Simulation summary

trigonal MoTiWS6 (P3m1, no. 156)
functional: HSE06+D3(BJ)
theoretical band-gap energy: 0.00 eV